DFT results

reaction MoCp2Cl2* + O* → Mo(cyclo[CCHCHCHCH])CpCl2* + OH* on Mo(110) / RPBE//rev-vdW-DF2 (remark: this method puts whole depositions too far uphill) / reaction energy with each species adsorbed separately: -2.01 eV
clean (110) facet of W, MoCl5 adsorbed on a full inhibitor layer of butanethiol (bound by BuSH → C4H9* + S* + ½ H2; 2.7 per nm²), less one molecule per cell,, 1.48 nm² cell / transition-state theory on rev-vdW-DF2//r²SCAN+rVV10 (remark: not checked against measurements; with estimated vibrations) / Arrhenius activation energy for molecular desorption (400 °C): 5.12 eV / lg(k_des/s⁻¹), molecular desorption, T = 250 °C: -30.7 / lg(k_des/s⁻¹), molecular desorption, T = 400 °C: -19.7 / lg(k_des/s⁻¹), molecular desorption, T = 550 °C: -12.7